First-principles data

Formula	Space group	Functional	Result
Ta2S3	P63/mmc	r2SCAN	density 8.28 g/cm³; energy above competing phases -4 meV/atom; cohesive energy 6.17 eV/atom; states at Fermi level 0.19 per eV per atom
Y4As2Se3	P-3m1	r2SCAN+rVV10	density 5.12 g/cm³; energy above competing phases 101 meV/atom; cohesive energy 5.44 eV/atom
Fe3Co4Ge	P4/mmm	r2SCAN	density 8.56 g/cm³; energy above competing phases 6 meV/atom; cohesive energy 4.80 eV/atom; states at Fermi level 0.24 per eV per atom
MgHf4MoN6	C2/m	r2SCAN	density 11.41 g/cm³; cohesive energy 6.76 eV/atom; states at Fermi level 0.092 per eV per atom
Sc3GeN	Pm-3m	r2SCAN	density 4.48 g/cm³; energy above competing phases 85 meV/atom; cohesive energy 5.44 eV/atom; states at Fermi level 0.56 per eV per atom
KTa2W2N5	P-6m2	PBEsol	density 12.58 g/cm³; energy above competing phases -13 meV/atom; states at Fermi level 0.06 per eV per atom
Zr4NbHgCdTlB8	P3m1	r2SCAN	density 8.30 g/cm³; cohesive energy 5.91 eV/atom; states at Fermi level 0.248 per eV per atom
Ni5Zn8	I-43m	r2SCAN	density 8.53 g/cm³; energy above competing phases 43 meV/atom; cohesive energy 2.88 eV/atom; states at Fermi level 0.50 per eV per atom
Bi31RuO48	R3	r2SCAN	density 8.60 g/cm³; energy above competing phases 52 meV/atom; cohesive energy 3.89 eV/atom
Ir2HfIn	I4/mmm	r2SCAN	density 16.70 g/cm³; energy above competing phases -12 meV/atom; cohesive energy 6.51 eV/atom; states at Fermi level 0.21 per eV per atom
Na7Mg8CdOF23	Pm	r2SCAN+rVV10	density 3.48 g/cm³; energy above competing phases 30 meV/atom; cohesive energy 4.61 eV/atom
BaPtAuSb2	P21/m	r2SCAN+rVV10	density 10.29 g/cm³; energy above competing phases 4 meV/atom; cohesive energy 4.38 eV/atom; states at Fermi level 0.31 per eV per atom